Simulation summary

C5 Mo1 Ti4 [No. 87] / PBEsol / modulus of rigidity: 212 GPa / E-modulus: 512 GPa
Mg2 N2 Zn1 [No. 139] / r2SCAN / E<sub>f</sub>: -0.7 eV atom⁻¹
Al2 Pt1 Rh1 [No. 225] / PBEsol / V/N: 14 A^3/atom
alpha-tin selenide [No. 62] / HSE06 / calculated band-gap energy: 0.5 eV; vs observed: band gap 0.9 eV (Pnma, indirect)
bismuth pyrotitanate (Bi<sub>2</sub>Ti<sub>2</sub>O<sub>7</sub>) [No. 145] / r2SCAN with spin-orbit coupling / VBM spin splitting (r2SCAN): 24 meV / r²SCAN spin-splitting energy ΔE at the CBM: 35 meV / valley splitting at the valence band maximum (r2SCAN): 24 meV
In1 O4 W1 [No. 12] / r2SCAN+U / modulus of rigidity: 90 GPa / E-modulus: 237 GPa
BiSiSe3 [R-3] / HSE06+D3 / V/N: 26 A^3/atom
CaBi2O4 [C2/m] / DD-r2SCANH with spin-orbit coupling / lowest direct band-to-band transition energy minus band gap in DD-r2SCANH: 0.32 eV
Br1 Mg1 Te1 [No. 10] / r2SCAN+rVV10 with independent particles and HSE06's gap, where absorption reaches 1 per μm (remark: by direct transitions alone, 1.65 eV above the indirect gap) / threshold energy hν for an absorption coefficient of 1 per micron: 2.70 eV
(001) Fe2 Pd1 surface [No. 139] / r2SCAN / surface energy: 1.9 J m⁻²
tin(IV) pyrophosphate (SnP<sub>2</sub>O<sub>7</sub>) [No. 14] / G₀W₀@r2SCAN (with r2SCAN's spin-orbit coupling added) / calculated lowest direct energy gap at the G0W0 level including spin–orbit interaction: 8.05 eV / calculated ΔE<sub>g</sub> (direct minus fundamental, SOC-corrected G0W0): 0.13 eV
Ba3 F1 Ga1 H1 N3 [No. 2], gap: HSE06 / Meep, on r2SCAN with the gap of HSE06 / reticle-induced offset in best focus between two pitches: 8.8 nm / image contrast of the mask's dense lines: 99.9 %
(001) Lu2 N3 Zr1 surface [No. 139] / r2SCAN / surface energy: 1.4 J m⁻²
In1 Li2 Nb2 Rh2 Tl1 [No. 115] / HSE06 / calculated direct band gap: 1.42 eV / calculated SOC-corrected band gap: 1.09 eV
bismuth oxide (Bi<sub>2</sub>O<sub>3</sub>) [No. 15], (001) facet / r2SCAN+rVV10 / ionization potential (IP): 5.2 eV
Li2SiO3 [Cmc21], temperature: 300 / r2SCAN / c-axis phonon thermal conductivity κ<sub>ph</sub> at T = 300 K (Boltzmann transport equation, r²SCAN meta-GGA): 15.86 W/(m·K)
Fe1 O3 Tl1 [No. 62] / r2SCAN+U / maximum local magnetic moment: 3.96 μB / magnetic polarization J: 0.00 T / energy by which FM order is favored over the best competing order: -189 meV per magnetic atom
Ag2 Cd1 Ni1 O4 [No. 13], temperature: 600, bands: hse06, carriers: electrons, doping: 19 / r2SCAN's bands fitted to HSE06's (with spin-orbit coupling) / band-gap energy of the bands employed, from HSE06 with spin-orbit coupling (SOC): 1.09 eV
Ge3 N4 Sr6 [No. 68] / PBEsol / V/N: 23 A^3/atom
Pb6S5 [C2/m] / G₀W₀@HSE06 with spin-orbit coupling / E<sub>inv</sub> (G0W0, negative for inverted bands): -0.13 eV / energy margin of the class assignment at the G0W0 level: 0.07 eV
As1 Cd2 Sb3 Sn2 [No. 5] / HSE06 with spin-orbit coupling where it matters, over all directions / CBM effective mass: 0.03 m_e
LiAl2PS2 [I-4m2] / r2SCAN / E<sub>f</sub>: -1.2 eV atom⁻¹
Ga3 Li1 [No. 136] / r2SCAN / mass per unit volume: 5.14 g/cm³ / formation energy ΔE<sub>cp</sub> relative to the most competing phases: 306 meV/atom / atomisation energy per atom: 2.47 eV atom⁻¹ / total density of states (TDOS) at E<sub>F</sub>: 0.33 per eV per atom
(101) Au1 Bi1 Ca1 Sr1 surface [No. 129] / r2SCAN / ionization potential (IP): 3.2 eV
Hg2 Si1 Te4 [No. 121] / r2SCAN+rVV10 / net magnetic moment μ: 0.0 Bohr magnetons per atom
Ba1 O12 Pb8 Rb6 [No. 146], temperature: 300 / Boltzmann equation in r2SCAN / directionally averaged lattice contribution to the thermal conductivity at 300 K (DFT, r2SCAN): 0.83 W/(m·K) / lattice thermal conductivity along the least conductive direction at 300 K (BTE, r2SCAN): 0.78 W/(m·K) / ratio of κ<sub>L</sub> in the most conductive direction to that in the least conductive at 300 K (Boltzmann transport, r²SCAN): 1.08 / r2SCAN Boltzmann-equation mean phonon linewidth relative to frequency at 300 K: 5.79 % / r2SCAN BTE coherent share of κ<sub>lat</sub> at 300 K: 26.60 %
Sn4AsP3 [R-3], (0001) surface / r2SCAN+rVV10 / ionization potential (IP): 4.9 eV
Al5 Cs1 Mg5 Te14 Zn1 [No. 1] / r2SCAN / bulk modulus B: 26 GPa
C6 Sc1 V5 [No. 12] / r2SCAN / bulk modulus B: 286 GPa
Mg3Zn3Mn2Mo7ON14 [P3m1] / r2SCAN / V/N: 10 A^3/atom
Be4 Se1 Te4 Zn1 [No. 160], temperature: 300 / r2SCAN / lattice contribution to the thermal conductivity at 300 K, maximized over direction (Boltzmann equation, r2SCAN functional): 33.07 W/(m·K) / isotopically pure average lattice thermal conductivity at 300 K (r2SCAN, BTE): 34.00 W/(m·K) / τ<sub>4ph</sub>⁻¹/τ<sub>tot</sub>⁻¹ for heat-carrying modes (r2SCAN-BTE, T = 300 K): 9.0 % / κ-weighted median phonon MFP (r2SCAN, BTE, 300 K): 114.8 nm / lattice contribution to the thermal conductivity along a at 300 K (Boltzmann transport, r2SCAN functional): 33.07 W/(m·K) / b-axis lattice thermal conductivity at 300 K from the Boltzmann transport equation with r2SCAN: 33.07 W/(m·K)
(10-11) Ga2 O6 Rh1 Sc1 surface [No. 164] / r2SCAN / surface energy: 1.4 J m⁻²